## Hf2NbTiN4 (No. 25)
r2SCAN results
formation energy from the elements: -1.71 eV atom⁻¹

## AuAg4 (No. 87), at 10 gigapascals
r2SCAN results
remark: without LO-TO splitting
highest optical phonon frequency at Γ: 178 cm⁻¹